We ran r²SCAN-D4//ωB97X-D3(BJ) on the gas-phase dissociative electron attachment e⁻ + AlMe(iPr) → Al(iPr) + CH3⁻ (remark: not checked against measurements) and found that its thermochemical threshold at 0 K is 2.16 eV.

We ran ωB97M-V//ωB97X-D3(BJ) on the gas-phase dissociative ionization e⁻ + i-C3F7OCH3 → CH3OC(CF3)2⁺ + F + 2 e⁻ (parent molecule: heptafluoroisopropyl methyl ether) and found that its thermochemical threshold at 0 K is 12.83 eV.

When the gas-phase ion-pair formation e⁻ + CuCl(SMe2) → CuCl⁻ + Me2S⁺ + e⁻ is calculated with ωB97M-V//ωB97X-D3(BJ) (remark: not checked against measurements), the thermochemical threshold at 0 K is 8.99 eV.

When the gas-phase dissociative ionization e⁻ + SnCl3(NMe2) → SnCl2(NMe2) + Cl⁺ + 2 e⁻ is calculated with ωB97M-V//ωB97X-D3(BJ) (remark: not checked against measurements), the thermochemical threshold at 0 K is 16.28 eV.

We ran PBE0-D3(BJ)//ωB97X-D3(BJ) on the gas-phase dissociative ionization e⁻ + Si(OH)(OtBu)3 → Si(OH)(OtBu)2⁺ + OtBu + 2 e⁻ (remark: not checked against measurements) and found that its thermochemical threshold at 0 K is 10.93 eV.

When the gas-phase dissociative ionization e⁻ + BF3(PMe3) → BF2(PMe3) + F⁺ + 2 e⁻ is calculated with r²SCAN-D4//ωB97X-D3(BJ) (remark: not checked against measurements), the thermochemical threshold at 0 K is 24.26 eV.

When the gas-phase dissociative electron attachment e⁻ + TaF3(NH2) → TaF2(NH2)⁻ + F is calculated with CCSD(T)//ωB97X-D3(BJ) (remark: not checked against measurements), the thermochemical threshold at 0 K is 5.02 eV.

We ran B2GP-PLYP-D3(BJ)//ωB97X-D3(BJ) on the gas-phase dissociative electron attachment e⁻ + LaFCl2 → LaFCl + Cl⁻ (remark: not checked against measurements) and found that its thermochemical threshold at 0 K is 1.77 eV.

When the gas-phase dissociative ionization e⁻ + B(tBu)Cl2 → BCl2⁺ + tBu + 2 e⁻ is calculated with r²SCAN-D4//ωB97X-D3(BJ) (remark: not checked against measurements), the thermochemical threshold at 0 K is 11.14 eV.

When the gas-phase dissociative ionization e⁻ + Rh(acac)(C2H4)2 → Rh(C2H4)2 + acac⁺ (rearranged) + 2 e⁻ (acac: acetylacetonato) is calculated with r²SCAN-D4//ωB97X-D3(BJ) (remark: not checked against measurements), the thermochemical threshold at 0 K is 12.32 eV.

We ran B2GP-PLYP-D3(BJ)//ωB97X-D3(BJ) on the gas-phase ion-pair dissociation e⁻ + MoCl5(NH2) → MoCl4(NH2)⁺ + Cl⁻ + e⁻ (remark: not checked against measurements) and found that its thermochemical threshold at 0 K is 6.60 eV.

When gas-phase negative ion formation via e⁻ + CHClBrI → CHBrI + Cl⁻ is calculated with ωB97M-V//ωB97X-D3(BJ) (remark: not checked against measurements), the thermochemical threshold at 0 K is -0.40 eV.

We ran B2GP-PLYP-D3(BJ)//ωB97X-D3(BJ) on the gas-phase ion-pair formation e⁻ + SiMe4 → SiMe3⁺ + CH3⁻ + e⁻ (remark: not checked against measurements) and found that its thermochemical threshold at 0 K is 10.06 eV.

When the gas-phase dissociative electron attachment e⁻ + NbMe → Nb⁻ + CH3 is calculated with ωB97M-V//ωB97X-D3(BJ) (remark: not checked against measurements; an atom's spin-orbit lowering may be too small), the thermochemical threshold at 0 K is 1.82 eV.

When the electron-induced dipolar dissociation of gaseous Rh(OAc)2 into Rh(OAc)⁺ and OAc⁻ is calculated with r²SCAN-D4//ωB97X-D3(BJ) (remark: not checked against measurements), the thermochemical threshold at 0 K is 8.85 eV.

When dissociative electron attachment to gas-phase CHFI2 yielding CFI2⁻ + H is calculated with r²SCAN-D4//ωB97X-D3(BJ) (remark: not checked against measurements), the thermochemical threshold at 0 K is 1.29 eV.

We ran CCSD(T)//ωB97X-D3(BJ) on Ni(CO)⁻ formation through loss of neutral C2H4 in DEA to gaseous Ni(C2H4)(CO) (remark: not checked against measurements; some of this molecule's thresholds have a large triples correction) and found that its thermochemical threshold at 0 K is 1.00 eV.

We ran CCSD(T)//ωB97X-D3(BJ) on the gas-phase dissociative ionization e⁻ + BH2(OtBu) → BH2 + OtBu⁺ (rearranged) + 2 e⁻ (remark: not checked against measurements) and found that its thermochemical threshold at 0 K is 11.98 eV.

We ran r²SCAN-D4//ωB97X-D3(BJ) on neutral loss of OH on electron ionization of gaseous WO2(OH)2 (products: WO2(OH)⁺ + OH + 2 e⁻) (remark: not checked against measurements) and found that its thermochemical threshold at 0 K is 14.19 eV.

When the gas-phase ion-pair formation e⁻ + Ti(SiH3)(OMe)3 → Ti(SiH3)(OMe)2⁺ (rearranged) + OCH3⁻ + e⁻ is calculated with r²SCAN-D4//ωB97X-D3(BJ) (remark: not checked against measurements; a ground state's spin is unsure), the thermochemical threshold at 0 K is 9.86 eV.

When the gas-phase dissociative ionization e⁻ + MoCl2(OMe) → MoCl2⁺ + OCH3 + 2 e⁻ is calculated with PBE0-D3(BJ)//ωB97X-D3(BJ) (remark: not checked against measurements), the thermochemical threshold at 0 K is 12.35 eV.

When the gas-phase dissociative electron attachment e⁻ + InMe2(NMe3) → InMe2⁻ + NMe3 is calculated with B2GP-PLYP-D3(BJ)//ωB97X-D3(BJ) (remark: not checked against measurements), the thermochemical threshold at 0 K is -0.52 eV.

We ran ωB97M-V//ωB97X-D3(BJ) on the gas-phase dissociative ionization e⁻ + MoCpCl(CO)2 → MoCl(CO)2⁺ + Cp + 2 e⁻ (remark: not checked against measurements; a ground state's spin is unsure) and found that its thermochemical threshold at 0 K is 11.77 eV.

When the gas-phase dissociative electron attachment e⁻ + SiF2I → SiF2⁻ + I is calculated with PBE0-D3(BJ)//ωB97X-D3(BJ) (remark: not checked against measurements), the thermochemical threshold at 0 K is 0.94 eV.

When the gas-phase ion-pair formation e⁻ + ZnMe(nPr) → Zn(nPr)⁺ + CH3⁻ + e⁻ is calculated with ωB97M-V//ωB97X-D3(BJ) (remark: not checked against measurements), the thermochemical threshold at 0 K is 9.90 eV.

We ran CCSD(T)//ωB97X-D3(BJ) on the gas-phase dissociative ionization e⁻ + GeMe2F → GeMeF + CH3⁺ + 2 e⁻ (remark: not checked against measurements) and found that its thermochemical threshold at 0 K is 11.43 eV.

We ran B2GP-PLYP-D3(BJ)//ωB97X-D3(BJ) on the gas-phase dissociative ionization e⁻ + CuH(vtms) → Cu(vtms)⁺ (rearranged) + H + 2 e⁻ (vtms: vinyltrimethylsilane) (remark: not checked against measurements) and found that its thermochemical threshold at 0 K is 8.95 eV.

We ran ωB97M-V//ωB97X-D3(BJ) on the gas-phase dissociative ionization e⁻ + SbEtCl2 → SbCl2⁺ + C2H5 + 2 e⁻ (remark: not checked against measurements) and found that its thermochemical threshold at 0 K is 10.73 eV.

When the gas-phase dissociative ionization e⁻ + ZrCp2Me2 → ZrCpMe2⁺ + Cp + 2 e⁻ is calculated with ωB97M-V//ωB97X-D3(BJ) (remark: not checked against measurements), the thermochemical threshold at 0 K is 10.28 eV.

We ran r²SCAN-D4//ωB97X-D3(BJ) on dissociative electron attachment to gas-phase HfF2(NH2) yielding HfF(NH2)⁻ + F (remark: not checked against measurements) and found that its thermochemical threshold at 0 K is 6.55 eV.

When neutral loss of CO on electron ionization of gaseous AlF3(CO) (products: AlF3⁺ + CO + 2 e⁻) is calculated with PBE0-D3(BJ)//ωB97X-D3(BJ) (remark: not checked against measurements), the thermochemical threshold at 0 K is 14.61 eV.

We ran ωB97M-V//ωB97X-D3(BJ) on the gas-phase electron-impact dissociative ionization e + CH3CF=CH2 → H⁺ + CH3CFCH + 2e (parent molecule: 2-fluoropropene) and found that its thermochemical threshold at 0 K is 18.37 eV.